Calculated properties

crystal	space group	system	method	remark	highest Γ-point phonon frequency [1/cm]
WO3	P-421m	+1.5% uniaxial strain along [110]	MACE-MPA-0 (machine-learned potential)	doubtful; without LO-TO splitting	968
ordered Cd₀.₅Hg₀.₅S₀.₅Te₀.₅	R3m, rhombohedral	+3% biaxial strain in the (0001) plane, other dimensions held	PET-OMAD-S (machine-learned potential)	without LO-TO splitting	241
L12 yttrium trialuminide	-	-	DFT (r2SCAN)	without LO-TO splitting	303
Ta₆NbC₇	Immm, orthorhombic	-	DFT (PBEsol)	without LO-TO splitting	665
ordered Mg₀.₁₂₅Cd₀.₃₇₅Zn₀.₅O	P3m1, trigonal	-	MACE-MPA-0 (machine-learned potential)	without LO-TO splitting	528
KZnSb	P6₃mc, hexagonal	-	PET-OMAD-S (machine-learned potential)	without LO-TO splitting	201
zirconium(III) nitride (ZrN)	F4̄3m, cubic	-	SevenNet-0 (machine-learned potential)	without LO-TO splitting	278
Au₂PdIn	P4/mmm, tetragonal	-	DFT (PBEsol)	without LO-TO splitting	165